- the reaction H2O* → OH* + H* on Mo(110): harmonic transition-state theory on optB88-vdW//rev-vdW-DF2 (remark: the same calculation in rev-vdW-DF2 missed its lab check on barriers) log10 of the forward rate constant in s⁻¹ (200 °C) 9.5, log10 of the forward rate constant in s⁻¹ (300 °C) 10.0, log10 of the forward rate constant in s⁻¹ (400 °C) 10.3, log10 of the backward rate constant in s⁻¹ (300 °C, per site at unit coverages) -2.3, log10 of the reaction probability per collision from the gas (300 °C) -0.1
- a-InGaZnO4 (cooling rate 3 K/ps), O atom (bonded to 2 In and 1 Zn; 2.99 Å from the defect) at an O vacancy holding one H (charge +1; as H on metal; the missing O was bonded to 1 In, 1 Ga and 2 Zn; nearest metals Ga at 1.9 Å, Zn at 2.1 Å, Zn at 2.5 Å, In at 2.6 Å and Ga at 3.5 Å): LAK on r²SCAN geometries (remark: such values missed their lab check; a learned potential made the glass) quadrupole coupling C_Q of ¹⁷O 5.23 MHz
- SiOCH model surface of methylated a-SiO2 (2.8 Si-CH3/nm², 1.4 OH/nm²), bis(ethylcyclopentadienyl)ruthenium adsorbed on a full inhibitor layer of butyltrihydroxysilane (bound by Si(nBu)(OH)3 → SiC4H11O3* + H*; 2.8 per nm²), A = 1.45 nm² per cell: ωB97M-V//r²SCAN+rVV10 (remark: not checked against measurements; one patch of a glass that a learned potential made; the slab may have a lower form) molecular adsorption energy (negative if bound) -0.91 eV
- (111)-oriented Si with 100% of its top-layer atoms carrying one CH3 apiece, etch step (*Si)3Si(CH3) + H2O(g) + H2O(g) → (*Si)2Si(CH3)(OH) + *SiH + H2O(g) (H2O breaking the Si-Si back bond, with a second H2O as the proton's relay), simulation cell of 1.15 nm²: r²SCAN+rVV10 (remark: not checked against measurements) co-adsorption energy of both molecules before reaction (negative if bound) -0.52 eV, reaction energy (from the separated reactants to the separated products) 0.74 eV, reaction energy (from the separated reactants to the adsorbed products, before desorption) 0.40 eV, desorption energy of the gaseous product 0.34 eV
- Ru(0001), with a quarter layer of O in hcp hollows (2×2), etch step *Ru + *OH + HBr(g) → *Ru-Br + H2O(g) (HBr turning OH into H2O; once the site has reacted with 1 HBr), surface area of 1.01 nm² per cell: RPBE//r²SCAN+rVV10 (remark: not checked against measurements; a better way to the gas may need less; other bonds change too; the reference surface relaxed to a lower form) desorption energy of the gaseous product -0.22 eV
- YAl3N4 [Cm], Ni on Y's site, an ordered alloy, in the growth that favours it most, with chemical potentials relative to the elements of 0 eV for Ni and -2.89 eV for Y: r²SCAN with HSE06 band edges (remark: the host itself is unstable; the chemical potentials are unsure; not checked against measurements) formation energy with Fermi level at valence band top (charge +3) -1.07 eV, formation energy with Fermi level at valence band top (charge +2) -0.86 eV, formation energy with Fermi level at valence band top (charge +1) -0.60 eV, formation energy with Fermi level at valence band top (charge 0) 0.36 eV, formation energy with Fermi level at valence band top (charge -1) 2.61 eV, formation energy with Fermi level at valence band top (charge -2) 6.49 eV
- a-HfO2 with a surface OH coverage of 6.7 per nm², reaction O-H* + Hf(OtBu)4 → O-Hf(OtBu)3* + tBuOH (Hf(OtBu)4 = tetrakis(tert-butoxo)hafnium) at a full inhibitor layer of acetylacetone (enol) (bound by Hacac + OH* → C5H7O2* + H2O; 3.3 per nm²), 1.19 nm² slab cell, gas phase at 10 Pa: transition-state theory on r²SCAN+rVV10 (remark: not checked against measurements; crowded by its periodic images; from a constrained structure, not a true saddle; one patch of a glass that a learned potential made; the final products' energy is unknown; with estimated vibrations) log10 of the net rate per site in s⁻¹, ignoring competing reactions (150 °C) -45.3, log10 of the net rate per site in s⁻¹, ignoring competing reactions (250 °C) -38.2, log10 of the net rate per site in s⁻¹, ignoring competing reactions (350 °C) -33.4
- oxygen vacancy near the Al2O3/Si(001) interface, interface no. 2, lower (001) face of Si/amorphous Al2O3, 3.8 Å from the interface into the Al2O3, site coordinated by 3 Al: TASK (remark: one site in one model; one charge is only metastable; includes a wider rearrangement of the stack; not converged with the cell's size; the same calculation in HSE06 missed its lab check) transition level above valence band of Si (+1/0) -0.04 eV
- pristine (100) surface of TiN, reaction [C5H7O2]* + WF6 → F* + [C5H7O2]WF5* at a full inhibitor layer of acetylacetone (enol) (bound by Hacac → C5H7O2* + ½ H2; 3.4 per nm²), less one molecule per cell,, A = 1.78 nm² per cell: rev-vdW-DF2//r²SCAN+rVV10 (remark: not checked against measurements; other bonds change too) reaction energy (from the separated reactants to the adsorbed products) -2.52 eV
- gas-phase dissociative electron attachment e⁻ + TeCl(SMe) → TeCl + SMe⁻: CCSD(T)//ωB97X-D3(BJ) (remark: not checked against measurements) thermochemical threshold energy at 0 K 0.38 eV
- CoSi2 [Fm-3m], interstitial Ge: DFT-PBEsol (remark: not checked against measurements) formation energy relative to that of Ge's most stable site (extreme Co-rich limit, where a native defect costs no energy) 3.16 eV, formation energy relative to that of Ge's most stable site (extreme Si-rich limit, where a native defect costs no energy) 2.93 eV, formation energy relative to that of Ge's most stable site (chemical potentials midway between their two extremes) 2.94 eV
- LaRh3Ga2 [P6/mmm], r2SCAN structure: r²SCAN + SOC + Boltzmann transport with a constant mean free path (remark: the same calculation in r2SCAN missed its lab check; may not be converged; so anisotropic that a polycrystal's value can lie far from the mean) apparent carrier density from the size of the mean Hall coefficient at 295 K 2.10 ×10²² cm⁻³, Hall mobility at 295 K per nm of mean free path 2.57 cm²/(V s)
- CH2C(N)CHO* dissociation to CH2C(N)CO* + H* at the (111) surface of copper: RPBE//rev-vdW-DF2 activation barrier from the adsorbed reactant 1.48 eV
- free pair of neutral aluminum and gold atoms, best candidate found for the electronic ground state: scalar-relativistic r²SCAN energy of the next electron configuration found above the lowest (0.9 Å apart) 0.36 eV, energy of the next electron configuration found above the lowest (1 Å apart) 0.11 eV, energy of the next electron configuration found above the lowest (1.1 Å apart) 0.67 eV, energy of the next electron configuration found above the lowest (1.2 Å apart) 0.02 eV, energy of the next electron configuration found above the lowest (1.3 Å apart) 0.39 eV, energy of the next electron configuration found above the lowest (1.4 Å apart) 0.68 eV
- the gas-phase dissociation GaCl(OMe) → GaCl + OCH3: PBE0-D3(BJ)//ωB97X-D3(BJ) (remark: not checked against measurements) bond dissociation energy at 0 K 1.39 eV